CN3Zr4 (space group No. 12), neutral interstitial N (N_i), 32-atom supercell, elemental reference states | DFT-LDA (remark: doubtful: it includes the strain energy of another functional's geometry) | formation energy 0.9 eV
maslovite (BiPtTe) | DFT (PBE) | lattice constant a 6.768 Å | density 11.39 g/cm³ | mean distance to the nearest neighbour 2.789 Å | shortest distance between two atoms 2.770 Å [measured: BiPtTe (maslovite, Pa-3): density 11.81 g/cm³ (calculated from X-ray cell)]
B2V (space group No. 65) | DFT (PBE) | density 5.094 g/cm³ | mean distance to the nearest neighbour 1.922 Å | mean distance from V to its 12 nearest neighbours 2.303 Å [measured: B2V (AlB2 type, P6/mmm): density 5.1 g/cm³ (X-ray density)]
Cd4S2SeTe (space group Cm), (010) surface, 10.7 Å film | DFT (PBEsol) | ionization potential 5.6 eV